With SCAN, we obtain for Ta₅Sn intermetallic in Cmmm (remark: doubtful: it includes the strain energy of another functional's geometry) an E_f of 0.0 eV/atom. With MACE-MPA-0 (machine-learned potential), we obtain for Cd3Hg2ZnS6 in P3m1 an E_f of -0.5 eV/atom. Calculations on cadmium germanium phosphide in Cm with DFT (PBEsol) yield an E_f of 0.1 eV/atom. When CdGeP2 (I-42d) is measured, the formation enthalpy is -97.2 kJ/mol. With MACE-MPA-0 (machine-learned potential), we obtain for PbSnO3 in P4/mbm an E_f of -1.5 eV/atom. With DFT (PBEsol), we obtain for the calcium lutetium copper sulfide CaLuCuS₃ in Cmcm an E_f of -1.7 eV/atom. Calculations on the titanium tin platinum selenide TiSn₂Pt₂Se₁₀ in P3m1 with vdW-DF-cx (remark: doubtful: it includes the strain energy of another functional's geometry) yield an E_f of -0.5 eV/atom. With hybrid DFT (HSE06), we obtain for ZrMnPd₆ intermetallic in P4/mmm an E_f of -0.8 eV/atom. With SevenNet-0 (machine-learned potential), we obtain for In₄GaAs₄Bi in R3m an E_f of -0.2 eV/atom. Calculations on NaCl-type neptunium monophosphide with DFT (PBEsol) yield an E_f of -0.7 eV/atom. With DFT-LDA, we obtain for the niobium hafnium oxide Nb₃HfO₈ in Pmmm (remark: doubtful: it includes the strain energy of another functional's geometry) an E_f of -3.2 eV/atom. Calculations on the tin lead silicide Sn₂Pb₁₃Si in P3m1 with DFT (PBEsol) yield an E_f of 0.3 eV/atom. Calculations on Au₂HgSiS₃Se in Cm with DFT-LDA (remark: doubtful: it includes the strain energy of another functional's geometry) yield an E_f of -0.2 eV/atom.